HSE06 at r²SCAN's lattice run on wurtzite aluminum nitride, B–N defect pair (B_Al–N_i), defect charge +3, Cs point symmetry (remark: the structure may be metastable in r2SCAN) finished: shortest N–N bond length at the defect = 1.271 Å, mean B–N distance (defect B to 3 N neighbours) = 1.460 Å